DFT results

Si(110)–H (1 H per top Si) versus amorphous SiO2 with 4.1 OH per square nanometre, initial uptake of MoOCl4 with no inhibitor, precursor at 10 Pa by transition-state theory on r2SCAN+rVV10 (no better than guessing on published processes) (remark: this method missed its lab check on sticking probabilities; first steps on ideal surfaces, not a film's selectivity; one patch of a glass that a learned potential made; the limits are for a further step that takes 1 s or no time; the slab has a lower form; this approach missed its lab check on selectivity; uptake on H-terminated Si(110) may be too low) → lower bound of log₁₀(rA/rB) with A = H-terminated Si(110) and B = SiO2 at 250 °C -8.4, upper bound on log10 of the ratio of the uptake rate on H-terminated Si(110) to that on SiO2 at 250 °C -7.2